First-principles data

The Hᵢ-V(Si) complex in 4H-silicon carbide (4H polytype, charge -1, spin 1, on the hexagonal site of Si, about C3v symmetry, nucleus: Si with 4 C at 1.83 to 1.91 Å, 1.83 Å from the atom with the most spin, mean of 6 alike) was studied in HSE06, where its local spin population from Voronoi analysis equals 0.009 electrons, its N_s↑ − N_s↓ in the atom's PAW sphere equals -0.003 electrons, its integrated p spin density inside the atomic PAW sphere equals -0.004 electrons and its d contribution to the site's PAW-sphere spin magnetisation equals 0.009 electrons. The Hᵢ-Feᵢ complex in silicon (charge 0, spin 3/2, about Cs symmetry, nucleus: Si with 4 Si at 2.34 to 2.35 Å, 4.83 Å from the atom with the most spin) was studied in PBEsol on HSE06 geometries, where its local spin population from Voronoi analysis equals 0.038 electrons. Within r2SCAN on HSE06 geometries, the Hᵢ-Ti(Hf) complex in baddeleyite-type hafnia (charge 0, spin 1/2, about C1 symmetry, nucleus: Ti with 7 O at 2.08 to 2.20 Å and 1 H at 2.20 Å, part of the defect and with the most spin) is found to have a local spin population from Voronoi analysis of 0.879 electrons.